Simulation summary

## Zn2STe (P-4m2)
DFT (PBE) results
remark: doubtful
static permittivity: 11

## CuMn7C2 (P4/mmm)
MACE-MPA-0 (machine-learned potential) results
volume: 11 Å³ per atom

## cubic caesium tin bromide, +1.6% biaxial strain in the (001) plane
DFT (PBEsol) results
volume: 40 Å³ per atom

## SnTiZr2Te8 (P2/m), +3% uniaxial strain along [100]
r2SCAN meta-GGA results
density of states within about 0.4 eV of the Fermi level: 0.360 states/eV per atom